CsBiMgBr₆ in P312, no. 149 / r2SCAN+rVV10 / incompressibility K 13.4 GPa
tantalum in Pm-3n, no. 223 / r2SCAN / ε″ (interband, 0.5 eV) 140 / ε″ (interband, 0.75 eV) 77 / ε″ (interband, 1 eV) 51 / ε″ (interband, 1.25 eV) 46 / ε″ (interband, 1.5 eV) 39 / ε″ (interband, 2 eV) 23
LiHgInF₆ in P4₂nm, no. 102 / r2SCAN / electron band mass 0.56 mₑ
CaPd₃F₉ in Cc, no. 9 / r2SCAN / formation enthalpy -1.99 eV atom⁻¹